{"compound": "K2Cr2O7", "space_group": "C2/c", "method": "HSE06", "computed Eg (direct) [eV]": 4.23, "computed band gap including spin-orbit coupling [eV]": 4.23}
{"compound": "MgAl2VO6", "space_group": "P1", "method": "r²SCAN+U", "formation energy relative to the convex hull [meV atom⁻¹]": 57, "density ρ [g/cm³]": 4.07}
{"compound": "Ca2InRuO6", "space_group": "P2_1/c", "method": "r2SCAN", "volume per atom [Å³/atom]": 12.1}
{"compound": "CaV(CO3)2", "space_group": "R-3", "method": "r²SCAN+U", "Weiss constant θ [K]": 1.0}
{"compound": "AgAuCd2", "space_group": "Fm-3m", "method": "r2SCAN", "optical absorption per unit volume of a small spherical particle in water between 400 and 700 nm [μm²/μm³]": 16, "optical absorption per unit volume of a small spherical particle in water between 700 and 1350 nm [μm²/μm³]": 1.4}
{"compound": "Ca2PdPt4Ga3", "space_group": "P-4m2", "method": "r2SCAN", "principal EFG component Vzz at the Ca site [×10²¹ V/m²]": 2.03, "η of the EFG at Ca": 0.07, "unsigned quadrupole coupling constant (QCC) of Ca [MHz]": 2.00, "highest-frequency Ca NQR line [MHz]": 0.429, "principal EFG component Vzz at the Pd site [×10²¹ V/m²]": -1.95, "η of the EFG at Pd": 0.00}
{"compound": "Sr3PdAs4", "space_group": "Immm", "method": "r²SCAN+rVV10", "principal EFG component Vzz at the As site [×10²¹ V/m²]": 25.0, "η of the EFG at As": 0.70, "unsigned quadrupole coupling constant (QCC) of As [MHz]": 188, "highest-frequency As NQR line [MHz]": 101}
{"compound": "SrPdCuZn", "space_group": "R3m", "method": "r2SCAN", "principal EFG component Vzz at the Zn site [×10²¹ V/m²]": 7.88, "η of the EFG at Zn": 0.00, "unsigned quadrupole coupling constant (QCC) of Zn [MHz]": 23.2, "highest-frequency Zn NQR line [MHz]": 6.97}
{"compound": "MgBi2", "space_group": "Cmcm", "method": "r²SCAN+rVV10", "real part of the relative permittivity at 633 nm": -16, "Im(ε) at 633 nm": 23}
{"compound": "VPdPt", "space_group": "Imm2", "method": "r2SCAN", "ρ × λ (worst axis) [×10⁻¹⁶ Ω m²]": 20.5}
{"compound": "Ba3FeUSe6", "space_group": "R-3c", "method": "r²SCAN+rVV10", "average Bader volume per Ba atom [Å³]": 26.9, "average Bader volume per Fe atom [Å³]": 12.0, "average Bader volume per U atom [Å³]": 22.3, "average Bader volume per Se atom [Å³]": 33.3}
{"compound": "YNiRu2Ga4", "space_group": "R-3m", "method": "r2SCAN", "mean atoms-in-molecules (AIM) charge on Y [e]": 1.68, "mean atoms-in-molecules (AIM) charge on Ni [e]": -0.19, "mean atoms-in-molecules (AIM) charge on Ru [e]": -0.92, "mean atoms-in-molecules (AIM) charge on Ga [e]": 0.09}